C10H4Br2N4S4 (P21/c), external pressure of 4 GPa by r2SCAN+rVV10 → CBM effective mass 1.49 m0
ZnWO4 (P2/c) by SCAN → CBM effective mass 1.37 m0
C5H6N2O5 (P-1), +2.4% (001) biaxial strain, out-of-plane dimension fixed by r2SCAN+D3(BJ) (remark: doubtful) → CBM effective mass 6.00 m0
TaNi2ScO6 (R3) by MGGAC → CBM effective mass 3.42 m0
ZrNaPO5 (C2/c) by DFT (PBEsol) → CBM effective mass 1.33 m0
Al2CaBaO5 (Cm), lattice parameters set to SrCaAl2O5 values by DFT (PBEsol) → CBM effective mass 0.49 m0
Nb3TeI7 (P3m1), +1.6% uniaxial deformation along [11-20] by rev-vdW-DF2 → CBM effective mass 0.82 m0
SrO (P63/mmc), +1% biaxial strain in the (11-20) plane by DFT (r2SCAN) (remark: doubtful) → CBM effective mass 0.72 m0; vs measured: unstrained SrO (Fm-3m): electron mass = 0.77 m_e (polaron, Hall mobility)
PoAsBr (P3m1) by rev-vdW-DF2 (remark: doubtful: the gap is so narrow that the bands may be inverted) → CBM effective mass 0.23 m0
Zr2SrBaO6 (Imm2), +2% strain along [100], no Poisson relaxation by DFT (r2SCAN) → CBM effective mass 0.68 m0
ThTlAuSe3 (Cmcm) by BEEF-vdW → CBM effective mass 0.44 m0
ordered In0.6Al0.4P (R3m), biaxially strained by -2% in the (11-20) plane by optPBE-vdW → CBM effective mass 0.41 m0
Bi2Si2O7 (C2/m) by DFT (PBEsol) → CBM effective mass 0.72 m0
Na2ZnSiS4 (Pc) by DFT (LDA) → CBM effective mass 0.29 m0
In2O2ClBr (Pmm2) by r2SCAN+D3(BJ) → CBM effective mass 0.31 m0
SnKScS4 (Imma) by DFT (r2SCAN) → CBM effective mass 0.29 m0
BeKP (P63/mmc) by revTPSS → CBM effective mass 0.43 m0
Ni2CdBr6 (P-31m) by DFT (LDA) (remark: doubtful) → CBM effective mass 1.60 m0
C6H4ClN3 (P-1), external pressure of 1.5 GPa by HSE06+D3(BJ) → CBM effective mass 2.99 m0
Mg3WN4 (C2/m) by DFT (r2SCAN) → CBM effective mass 1.25 m0
C23H12F3NO6S4 (P-1), external pressure of 2 GPa by DFT (LDA) (remark: doubtful: the cell isn't fully relaxed) → CBM effective mass 3.02 m0
ZrAg3KSe2S2 (Cmm2), biaxially strained by +2% in the (001) plane by AM05 → CBM effective mass 0.31 m0
tungsten bronze Nb5LaK2O15, biaxially strained by -3.6% in the (001) plane by BEEF-vdW → CBM effective mass 0.71 m0
GeBr4 (I-42m), at 6 GPa by DFT (LDA) → CBM effective mass 0.64 m0